Simulation summary

CaLaFeMoO6 in Pc
functional: r2SCAN+U, with HSE06's ε∞
maximum phonon frequency ω_max at Γ (with NAC): 710 cm-1

LiGdMo2O8 in P2/c, no. 13
functional: r2SCAN+U, with HSE06's ε∞
maximum phonon frequency ω_max at Γ (with NAC): 944 cm-1
highest principal index of refraction: 2.06

ilmenite-type MgMnO3
functional: r2SCAN+U, with HSE06's ε∞
maximum phonon frequency ω_max at Γ (with NAC): 746 cm-1
Pekar factor 1/ε_∞ − 1/ε_0: 0.117

double perovskite NiMnSc2O6
functional: r2SCAN, with HSE06's ε∞
maximum phonon frequency ω_max at Γ (with NAC): 776 cm-1
birefringence in the static limit: 0.704

CaLaCrVO6 in Pc, no. 7
functional: r2SCAN+U, with HSE06's ε∞
maximum phonon frequency ω_max at Γ (with NAC): 769 cm-1
Pekar factor 1/ε_∞ − 1/ε_0: 0.1536

GdScO3 in Pnma, no. 62
functional: r2SCAN, with HSE06's ε∞
maximum phonon frequency ω_max at Γ (with NAC): 697 cm-1
birefringence in the static limit: 0.689

pyroxene SrMnGe2O6
functional: r2SCAN+U, with HSE06's ε∞
maximum phonon frequency ω_max at Γ (with NAC): 863 cm-1

TiVO4 in Cmmm, no. 65
functional: r2SCAN+U, with HSE06's ε∞
maximum phonon frequency ω_max at Γ (with NAC): 863 cm-1